r2SCAN ΔSCF on r2SCAN+rVV10 geometries gives a Hf atom (in C6H18HfN3; bonded to 3 N, and to 2 N of the surface) of the adsorbed product of the step Hf(NMe2)4 → Hf(NMe2)3* + NMe2* on clean GaN(101̄0) (surface coverage 1.01 nm⁻²) (remark: not checked against measurements; the product may have lower forms; less sure for a transition metal in a compound) a Hf 4f7/2 core-level shift referenced to Hf bound to 4 N in gaseous TDMAH of 1.10 eV, an initial-state part of the Hf 4f7/2 shift (relative to Hf bonded to 4 N in gaseous Hf(NMe2)4) of 2.55 eV and a final-state (screening) part of the Hf 4f7/2 shift (relative to Hf bonded to 4 N in gaseous Hf(NMe2)4) of -1.45 eV. PBEsol on HSE06 geometries gives interstitial O in α-quartz SiO2 [P3221] (charge -1, spin 1/2, about C1 symmetry, nucleus: Si with 5 O at 1.65 to 1.82 Å, 1.82 Å from the atom with the most spin) a local spin population from Voronoi analysis of -0.006 electrons. HSE06 ΔSCF on r2SCAN+rVV10 geometries gives a Cl atom (bonded to Ta; Cl-Ta 2.26 Å; one of 2 alike) of intact adsorbed TaCl5 on InGaZnO₄ (amorphous, bare surface) (surface coverage 0.86 nm⁻²) (remark: not checked against measurements; one small patch, and a learned potential made the glass; partly dissociated, with a bond stretched by over 18%; a bond of the surface opens) a Cl 2p3/2 core-level shift relative to Cl bonded to Ta in gas-phase TaCl₅ (heavy-atom neighbor at 2.27 Å) of -0.88 eV. ωB97M-V//r2SCAN+rVV10 predicts that EtOH adsorbed on Si(110), with one H on each top Si atom (non-dissociative adsorption, θ = 0.80 nm⁻²) (remark: not checked against measurements) has an Ead (negative values indicate attraction to the surface) of -0.29 eV. r2SCAN+rVV10 predicts that the reaction Ru(EtCp)2 → C14H17Ru* + H* (by C-H scission; Ru(EtCp)2 = bis(ethylcyclopentadienyl)ruthenium) at a full inhibitor layer of diethyl sulfide (bound by Et2S → C4H9S* + ½ H2; 2.7 per nm²) on bare Cu(111) (1.48 nm² cell) (remark: not checked against measurements; the inhibitors move aside, over an unknown barrier) has a reaction energy before product desorption, relative to the separated reactants of 0.32 eV. HSE06-D3(BJ)//r2SCAN+rVV10 gives the reaction O-H* + Sn(OMe)4 → O-Sn(OMe)3* + MeOH (first ligand exchange) on hydroxylated wurtzite ZnO(0001) with 5.6 bridging OH/nm² (1.08 nm² surface cell) (remark: not checked against measurements; other bonds change too; the polar slab has an unscreened field) an adsorption energy before reaction, E(adsorbed) − E(separated) of -3.31 eV. optB88-vdW//rev-vdW-DF2 gives the reaction MoO2Cl2(g) + 3/2 HCHO(g) → Mo(s) + 3/2 CO2(g) + 2 HCl(g) + 1/2 H2O(g) (remark: this method missed its lab check, putting depositions too far uphill) a ΔEel for the reaction of 0.25 eV, a ΔrG at 200 °C, pi = 1 bar for every gas of -0.56 eV, a ΔrG at 300 °C, pi = 1 bar for every gas of -0.72 eV and a ΔrG at 400 °C, pi = 1 bar for every gas of -0.88 eV. ωB97M-V//ωB97X-D3(BJ) gives gaseous ZnH(CF3) (name: hydrido(trifluoromethyl)zinc) an energy of the relaxed cation relative to the cation at the neutral geometry of -0.88 eV. r2SCAN-D4//ωB97X-D3(BJ) predicts that gaseous TeCl⁺ (triplet, cation of: tellurium monochloride) (remark: the singlet is spin-contaminated, so the true gap is probably about twice this) has a triplet-to-singlet electronic energy change of 0.30 eV. RPBE-D3//r2SCAN+rVV10 gives SiHMe3 adsorbed on bare bixbyite In2O3(111) (coverage 0.56 per nm², reacted: split into SiC3H9 (on O) and H (on O), 1 Si-H bond opened) (remark: not checked against measurements; electrons probably enter the slab's conduction band, so it's sensitive to the cell and method; other products may be lower) a reactive adsorption energy from the gas (negative if exothermic) of -3.04 eV. r2SCAN+rVV10 gives polar orthorhombic (Pca21) ZrO2 with Sm on 18.8% of the cation sites and compensating vacancies on 4.69% of the O sites (stress-free, one quasi-random Zr26Sm6O61 cell) (remark: the polar phase is strongly distorted) a ⟨Z*⟩ of Sm of 4.08 e, a ⟨Z*⟩ of Zr of 5.31 e and a ⟨Z*⟩ of O of -2.67 e. LC-ωPBE-D3(BJ)/SMD//B3LYP-D4 gives aqueous-phase rupture of the Ti–N linkage in Ti(OH)₃-NHTi(OH)₃, a molecular model of surface-oxidised titanium nitride, by water alone (microsolvated by 3 additional waters, hydrolysis in pure water) (remark: this method missed its lab check; includes the metal's uptake of water; the metal may hold too few waters; forms with a further bridge, which can be much lower, were left out) a free energy of the pre-reaction complex with respect to the isolated reactants at 25 °C of -11.8 kJ/mol, a G(TS) − ΣG(isolated reactants) for Ti–N bond cleavage at 25 °C of 10.7 kJ/mol and a ΔGPC relative to isolated reactants (T = 25 °C) of -54.0 kJ/mol. harmonic transition-state theory on rev-vdW-DF2 predicts that SiHI₃_ads → SiHI₂_ads + I_ads on silicon-terminated NbSi₂(101̄2) (remark: this method missed its lab check on barriers; the barrier may be too low, as DFT didn't follow the whole path) has a log10 of the reverse rate coefficient in s⁻¹ per surface site at 300 °C, for unit coverages of the reacting species of 6.6 and a log10 of the fraction of gas-phase collisions with the surface that lead to reaction at 300 °C of 0.0. rev-vdW-DF2 gives the band of the S-H stretch of SH2 bonded to Zn (the 5th highest in wavenumber of 6 such; one mode per cell) on one-third dissociated H₂S monolayer on zinc-blende ZnS(110) (one molecule per surface Zn, fragments SH and H) (cell area 1.2 nm²) a harmonic wavenumber of 2164 cm⁻¹. r2SCAN ΔSCF on r2SCAN+rVV10 geometries predicts that an O atom (in C3H8AlO2; bonded to C and Al; accepting an H bond from O) of the adsorbed product of the step O-AlMe(OiPr)* + H2O → O-Al(OH)(OiPr)* + CH4 (earlier: AlMe2(OiPr) monomer binds at O-H and loses Me as CH4) on hydroxylated α-Al₂O₃(0001) surface with 15.3 bridging OH groups per nm² (surface coverage 0.73 nm⁻²) (remark: its lab check passed, but had no case like this; the product may have lower forms) has a BE(O 1s) relative to E_vac of the surface prior to adsorption (single-line experimental calibration) of 534.89 eV, an O 1s core-level shift with respect to the substrate line of 0.65 eV, an O 1s XPS shift due to initial-state effects, measured from the substrate's own peak of 0.19 eV and an O 1s XPS shift due to final-state effects, measured from the substrate's own peak of 0.46 eV. LC-ωPBE-D3(BJ)/SMD//B3LYP-D4 with no outer waters gives the aqueous equilibrium [Sb(OH)4]⁻ + C2H4O2 ⇌ [Sb(C2H3O2)(OH)3]⁻ + H2O (ligand, in any protonation state: acetate) (remark: not checked against measurements, and ωB97M-V/SMD's mean absolute error on binding constants is 8.1 log units) a log K at 25 °C of 8.0.